Q: What does ωB97M(2)//PBE0-D3(BJ) give for the gas-phase reaction BiMe2(OEt) → BiMe2 + OEt (remark: not checked against measurements)?
A: The bond dissociation enthalpy at 298 K is 257.0 kJ/mol.